formula	symmetry	theory	magnetization M [μ_B/atom]	lab value
Ba1 Be4 P4 Sr1	P4/mmm, No. 123	r2SCAN meta-GGA	0.00	-
As2 Ba1 Li2	I4/mmm, No. 139	r2SCAN meta-GGA	0.00	-
As2 Ba1 Be1 Co1	I$\bar{4}$m2, No. 119	DFT (PBE)	0.00	-
LiBi3O4I2	Cmcm	r2SCAN+rVV10	0.00	-
B4 Co3 Re3 W2	Pm, No. 6	DFT (PBE)	0.00	-
Cu1 Fe2 O4	R3m, No. 160	r2SCAN+U	0.86	Cu1 Fe2 O4 (phase not stated): saturation moment per atom 0.186 μB (0 K, annealed at 360 °C)
Mo1 O3	P$\bar{1}$, No. 2	r2SCAN+rVV10	0.00	-
Bi1 Na5 Tl2	R3m, No. 160	r2SCAN meta-GGA	0.00	-
RbKSrBr4	Imma	r2SCAN meta-GGA	0.00	-
O1-LiTiS$_2$	-	DFT (PBE)	0.00	-
Ba2SiSe4	P21/m	r2SCANh	0.00	-
La3SnSe3	P4/nmm	r2SCAN+rVV10	0.00	-